Within DFT (r2SCAN), Zr2RuGa3 (P63/mmc) is found to have a maximum local magnetic moment of 0.24 Bohr magnetons, a μ0M of 0.09 T, a spin polarization ratio at the Fermi energy (absolute value) of 53 % and a FM stabilisation energy against the most favourable competing order of 8 meV per magnetic atom.